DFT results

Compound & System & Theory & Remark & Core-level C 1s binding energy (from the vacuum level of the adsorbate-free surface, calibrated to one measured line) [eV] \\
\hline
α-cristobalite-type SiO$_2$(101) with a surface fluorine concentration of 4.9 × 10¹⁸ atoms m⁻² & C atom (bonded to 3 H and N; C-N 1.48 Å) of intact adsorbed Hf(NEtMe)4, coverage = 0.61/nm2 & r²SCAN ΔSCF on r²SCAN+rVV10 geometries & its lab check passed, but had no case like this & 291.60 \\